compound  space group  system  functional  remark  work function [eV]
YRu₂GeSi (100)  I4mm, tetragonal  6.2 Å slab  LDA  -  4.6
ScInGa₂N₄ (010)  C2/m, monoclinic  4.7 Å slab  HSE06  -  4.6
Hf₄NiSn (101)  P4/mcc, tetragonal  8.4 Å slab  vdW-DF3-opt2  -  4.0
TaMoSe₃Te  Cm, monoclinic  ultrathin sheet, number of layers: 2  r2SCAN+rVV10  doubtful  5.2